Within r²SCAN+U, Li4O12Sn5 (C2/c, monoclinic) is found to have a four-phonon contribution to the total scattering of heat-carrying phonons at 300 K (r2SCAN+U) of 5.9 %.